Q: What does GGA-PBEsol give for a He$_{i}$ center in monoclinic ZrO$_2$ [P2$_1$/c] (ground-state configuration along the migration path) (remark: not checked against measurements)?
A: The relaxation volume in charge state 0 is 3.3 Å3.

Task: estimate the r²SCAN result for the C$_{O}$–N$_{O}$ pair in monoclinic HfO$_2$ [P2$_1$/c] (lowest-energy structure taken separately for each charge) (remark: not checked against measurements).
Answer: relaxation volume in charge state +3 with the Fermi level at the valence band maximum 3.4 Å3, relaxation volume in charge state +3 with the Fermi level at the conduction band minimum 6.1 Å3, linear strain dependence of the formation energy under in-plane biaxial tension on (001), defect charge +3, Fermi level pinned at the valence band edge -75 meV/% and formation energy change per unit tensile strain under [100] uniaxial stress, q = +3, E$_F$ at the valence band maximum 40 meV/%